When tetragonal Au1 Ti4 Tl3 [P4/mmm, #123] is calculated with DFT (r2SCAN), the average volume per atom is 18.9 Å³/atom.
When trigonal Bi10 La6 Nb1 Ti1 [P-31m, #162] is calculated with DFT (r2SCAN), the D(E) averaged from about 0.4 eV below to about 0.4 eV above EF is 0.505 states/eV per atom.
We ran rev-vdW-DF2 on trigonal Al3 Ga5 Se5 Te3 [P3m1, #156] and found that its enthalpy of formation is -0.50 eV atom⁻¹.
When SrZnGe2O6 [R-3] is calculated with DFT (LDA), the hole effective mass (harmonic mean over directions) is 2.153 m_e.
When orthorhombic Mo3 Nb1 S8 [Imm2, #44] is calculated with optB88-vdW, the D(E) averaged from about 0.4 eV below to about 0.4 eV above EF is 0.293 states/eV per atom.
When Pd2CuSn4 [R-3m] (+1% biaxial strain in the (11-20) plane) is calculated with DFT (r2SCAN), the calculated E_gap is 0.00 eV.
When LaY5Sc2O12 [P1] (at 9 GPa) is calculated with DFT (LDA), the calculated minimum direct band gap is 4.565 eV.
We ran hybrid DFT (HSE06) on Mn6ZnSn [Pm] (at 8 GPa) (remark: doubtful: the cells may be in different spin or electronic states, so their differences needn't come from the stated change) and found that its D(E) averaged from about 0.2 eV below to about 0.2 eV above EF is 0.330 states/eV per atom and its largest atomic spin magnetic moment is 3.715 Bohr magnetons.
When trigonal Hg6 Mg2 S5 Se3 [P3m1, #156] is calculated with DFT (r2SCAN), the length of lattice vector a is 4.225 Å, the cell length c is 27.45 Å, the mass density is 6.454 g/cc and the ⟨dNN⟩ is 2.551 Å.
When orthorhombic Ge1 O4 Si1 [C2221, #20] ((010)-plane biaxial strain: +0.5%) is calculated with DFT-PBEsol, the maximum first-shell O–neighbour separation r_max is 1.742 Å and the relative change in the (010) interplanar spacing is -0.110 %.
We ran AM05 on Rh5Fe [P4/mmm] (remark: not the ground state) and found that its magnetic moment per atom is 0.41 μB per atom.
We ran PET-OMat-S (machine-learned potential) on rhombohedral Be3 Cd1 S3 Te1 [R3m, #160] and found that its lowest q = 0 optical phonon frequency ν_opt (minus sign if imaginary) is 81.37 cm⁻¹.
When perovskite LaLuO3 is calculated with DFT (r2SCAN), the CBM effective mass is 2.16 m_e.
When trigonal Ba1 Fe1 O6 Sb1 [P312, #149] (collinear AFM, moments changing sign from one (10-10) plane to the next) is calculated with DFT (r2SCAN), the average volume per atom is 14.6 Å³/atom.
When BaIrGeO6 [P312] (-1% biaxial strain in the (0001) plane) is calculated with N12, the magnetic moment per atom is 0.29 μB per atom.
When tetragonal Ag1 Au1 Cu2 [I-4m2, #119] is calculated with WC, the D(E) averaged from about 0.2 eV below to about 0.2 eV above EF is 0.269 states/eV per atom and the mean Fermi velocity ⟨vF⟩ is 11.81 10⁵ m/s.
When TiBr2I2 [Cmmm] is calculated with r2SCAN+D3(BJ), the average volume per atom is 32.3 Å³/atom.
We ran PET-MAD-S 1.6 (machine-learned potential) on tetragonal Ga1 Pb1 V4 [P4/mmm, #123] and found that its enthalpy of formation is 0.05 eV atom⁻¹.
When monoclinic Mo1 Pt1 S6 V1 [Cm, #8] is calculated with rev-vdW-DF2, the average volume per atom is 17.5 Å³/atom.
We ran DFT-PBEsol on orthorhombic O2 S3 Se1 Te2 Zn8 [Pmm2, #25] and found that its average volume per atom is 19.5 Å³/atom.
We ran DFT (r2SCAN) on LaCuAg3Si2 [Amm2] (+3% biaxial strain in the (001) plane) and found that its calculated E_gap is 0.00 eV.
When Mn3Ni [Pm-3n] is calculated with DFT-PBEsol, the D(E) averaged from about 0.2 eV below to about 0.2 eV above EF is 1.337 states/eV per atom.
We ran DFT-PBEsol on YTiF6 [Fm-3m] (-0.5% biaxial strain in the (110) plane) and found that its magnetic moment per atom is 0.12 μB per atom.
When monoclinic Ba1 Cu1 Mn1 S3 [P21/m, #11] is calculated with SOGGA, the D(E) averaged from about 0.4 eV below to about 0.4 eV above EF is 0.367 states/eV per atom, the DOS spin polarization near EF is 74.93 % and the largest atomic spin magnetic moment is 3.590 Bohr magnetons.
We ran MS-B86bl on cubic Sn1 Ti3 [Pm-3m, #221] ((110)-plane biaxial strain: +1.2%) and found that its average volume per atom is 18.3 Å³/atom.
When trigonal Al1 Re8 Ti3 [P3m1, #156] is calculated with MACE-MPA-0 (machine-learned potential) (remark: without LO-TO splitting), the ω_max(Γ) is 237 cm⁻¹.
When HfZrCo2Pt2Zn2 [P-4m2] is calculated with DFT-PBEsol, the mass density is 12.75 g/cc, the ⟨dNN⟩ is 2.675 Å, the length of lattice vector a is 4.370 Å, the cell length c is 6.195 Å and the average Pt-site bond length (8 nearest neighbors) is 2.678 Å.
When rhombohedral Co2 Mg4 Ni1 Zn1 [R-3m, #166] is calculated with DFT (r2SCAN), the average volume per atom is 15.1 Å³/atom.
We ran hybrid DFT (HSE06) on tetragonal Au2 K1 P1 [I-42d, #122] ((001)-plane biaxial strain: +1.5%) (remark: doubtful) and found that its calculated E_gap is 1.64 eV.
When Ni3PdPt4Pb4 [I4mm] (-1.5% biaxial strain in the (100) plane) is calculated with DFT-PBEsol, the D(E) averaged from about 0.4 eV below to about 0.4 eV above EF is 0.735 states/eV per atom, the E(ε) − E(0) is 2.783 meV/atom and the average in-plane normal stress (+ tensile, − compressive) is -1.696 GPa.
We ran PBEsol+DMFT on tetragonal Hf4 Ru5 Zn1 [P4/mmm, #123] (at 10 GPa) and found that its largest long-lived d-shell local moment in the paramagnetic state is 0.062 Bohr magnetons, its maximum equal-time d-shell moment is 1.446 Bohr magnetons and its quasiparticle mass enhancement factor m*/mb is 1.089.
We ran DFT-PBEsol on a sheet of GeBiSbTe4 (+3.6% biaxial strain in its plane) and found that its E(ε) − E(0) is 17.70 meV/atom and its mean in-plane 2D stress (positive = tensile) is 3.412 N/m.